Simulation summary

[PBEsol] Nb3B4 (Immm), -1% equibiaxial strain in (100): density of states within about 0.2 eV of the Fermi energy = 0.280 states/eV per atom, E_strain = 4.272 meV per atom, average in-plane stress (σ_xx + σ_yy)/2 (tensile > 0) = -6.610 GPa
[vdW-DF2] MgRuCuZn (Pmmm), +3.6% biaxial strain in the (001) plane, other dimensions held: density of states within about 0.2 eV of the Fermi energy = 0.514 states/eV per atom, ⟨v_F⟩ = 3.651 10⁵ m/s, E_strain = 26.02 meV per atom, average in-plane stress (σ_xx + σ_yy)/2 (tensile > 0) = 7.009 GPa
[PBEsol+SOC] In4Co (Im-3m): density of states within about 0.2 eV of the Fermi energy = 0.805 states/eV per atom, maximum spin magnetic moment on a single atom = 0.784 μB, largest absolute orbital contribution to an atom's magnetic moment = 0.081 μB
[r²SCAN] SnSc5ZrAl (Amm2): density of states within about 0.2 eV of the Fermi energy = 1.469 states/eV per atom
[MS0] PbCuSr (P6_3/mmc) (remark: doubtful: it relaxed to a cell whose proportions differ from the given one's by over 8%): density of states within about 0.2 eV of the Fermi energy = 0.879 states/eV per atom
[PBEsol] Ni3C (P6322), +0.75% biaxial strain in the (10-10) plane: density of states within about 0.2 eV of the Fermi energy = 0.648 states/eV per atom, E_strain = 0.993 meV per atom, average in-plane stress (σ_xx + σ_yy)/2 (tensile > 0) = 2.209 GPa
[AM05] SnAg3Sr4 (Pmm2), +1% equibiaxial strain in (001): density of states within about 0.2 eV of the Fermi energy = 0.678 states/eV per atom
[LDA] Ti3SiB (Cmcm): density of states within about 0.2 eV of the Fermi energy = 0.707 states/eV per atom
[HSE03] SnNi6Sr2 (C2/m): density of states within about 0.2 eV of the Fermi energy = 0.349 states/eV per atom
[PBEsol] NiCuScGe2 (I-4m2), same cell size and shape as YCuNiGe2: density of states within about 0.2 eV of the Fermi energy = 0.425 states/eV per atom
[LDA] TiSe (Pnma): density of states within about 0.2 eV of the Fermi energy = 0.538 states/eV per atom
[TM] Ir2FeCr (Pmmm), +2% equibiaxial strain in (001) (remark: doubtful): density of states within about 0.2 eV of the Fermi energy = 0.965 states/eV per atom, ⟨v_F⟩ = 3.379 10⁵ m/s, spin polarisation of the electronic states near the Fermi level = -12.32 %, maximum spin magnetic moment on a single atom = 2.679 μB
[rev-vdW-DF2] AsP3 (R3m): density of states within about 0.2 eV of the Fermi energy = 0.174 states/eV per atom, ⟨v_F⟩ = 6.570 10⁵ m/s
[GAM] VGe2 (P6_222), +2.4% equibiaxial strain in (11-20): density of states within about 0.2 eV of the Fermi energy = 0.721 states/eV per atom, E_strain = 18.70 meV per atom, average in-plane stress (σ_xx + σ_yy)/2 (tensile > 0) = 8.945 GPa
[HSE06] AlGaRh2Zr2 (P-6m2): density of states within about 0.2 eV of the Fermi energy = 0.454 states/eV per atom
[MS1] Ti2ZnMgIr4 (I4/mmm): density of states within about 0.2 eV of the Fermi energy = 0.112 states/eV per atom
[SCAN+rVV10] HfTiSSe2Te (Pm) (remark: doubtful: the cell's symmetry or starting geometry may have kept it from a lower structure): density of states within about 0.2 eV of the Fermi energy = 0.176 states/eV per atom
[MS-PBEl] LaPtAuPb2 (P4/nmm): density of states within about 0.2 eV of the Fermi energy = 0.424 states/eV per atom
[LDA] MoIn (P4/nmm): density of states within about 0.2 eV of the Fermi energy = 0.514 states/eV per atom
[HISS] Ni2MnCo3Fe2 (Cmmm) (remark: not the ground state): density of states within about 0.2 eV of the Fermi energy = 0.287 states/eV per atom, spin polarisation of the electronic states near the Fermi level = -34.26 %, maximum spin magnetic moment on a single atom = 3.784 μB
[optB88-vdW] SnGaH5 (Immm): density of states within about 0.2 eV of the Fermi energy = 0.158 states/eV per atom
[LDA] YGaSiGe (P4/mmm): density of states within about 0.2 eV of the Fermi energy = 0.398 states/eV per atom
[EV93] Pb2TeSe (P4/mmm): density of states within about 0.2 eV of the Fermi energy = 0.645 states/eV per atom
[rMGGAC] VHf2S6 (R-3) (remark: doubtful: the run may have ended in a false, metastable or unconverged electronic or spin state): density of states within about 0.2 eV of the Fermi energy = 0.464 states/eV per atom, spin polarisation of the electronic states near the Fermi level = 90.82 %, maximum spin magnetic moment on a single atom = 1.275 μB